Computed values

With DFT-HSE06, we obtain for MoCo4Al5 [P4/mmm, #123] (remark: doubtful: the cells may be in different spin or electronic states, so their differences needn't come from the stated change) a formation energy per atom of -0.36 eV atom⁻¹.
With MACE-MPA-0 (machine-learned potential), we obtain for Ca4AgGeN2 [Amm2] a formation energy per atom of -0.69 eV atom⁻¹.
With DFT (LDA), we obtain for YNiIn [Pnma] (remark: doubtful: it includes the strain energy of another functional's geometry) a formation energy per atom of -0.50 eV atom⁻¹.
Calculations on Ta3Nb2CN4 [P3m1] with r2SCAN+SOC yield a formation energy per atom of -1.14 eV atom⁻¹.
With DFT-r2SCAN, we obtain for RbZrBr3 [P6_3/mmc, #194] a formation energy per atom of -1.70 eV atom⁻¹.
With DFT-HSE06, we obtain for Sc6Ga2N [Fm-3m] a formation energy per atom of -0.82 eV atom⁻¹.
Calculations on HfTaNbN3 [P3m1, #156] with TPSS yield a formation energy per atom of -1.24 eV atom⁻¹.
With MS-PBEl, we obtain for BaRh2B2 [I4/mmm, #139] a formation energy per atom of -0.47 eV atom⁻¹.
With PET-OMAD-S (machine-learned potential), we obtain for AgCuZn4 [C2/m, #12] (remark: doubtful: it relaxed to a cell whose proportions differ from the given one's by over 8%) a formation energy per atom of -0.07 eV atom⁻¹.
With DFT (LDA), we obtain for Zn2HgN6F6 [C2/m, #12] (remark: doubtful: it includes the strain energy of another functional's geometry) a formation energy per atom of -1.28 eV atom⁻¹.
As measured, Al2Si2O7 (metakaolinite) has a formation enthalpy of -792.7 kcal/mol (298 K). Calculations on Al2Si2O7 [P21/m] with AM05 (remark: doubtful: it includes the strain energy of another functional's geometry) yield a formation energy per atom of -2.71 eV atom⁻¹.
With DFT-r2SCAN, we obtain for nickel(II) niobate [P-42_1m, #113] a formation energy per atom of -2.58 eV atom⁻¹.
With AM05, we obtain for Mo3GaC2 [P6_3/mmc, #194] (remark: doubtful: it includes the strain energy of another functional's geometry) a formation energy per atom of -0.10 eV atom⁻¹.
With DFT-PBEsol, we obtain for AlGeSb [P-3m1, #164] a formation energy per atom of 0.05 eV atom⁻¹.
Calculations on ordered Zr0.5Ti0.5Se3 [P-1, #2] with rVV10 yield a formation energy per atom of -0.90 eV atom⁻¹.
Calculations on CsEuTe2 [P6_3/mmc, #194] with DFT-PBEsol yield a formation energy per atom of -1.25 eV atom⁻¹.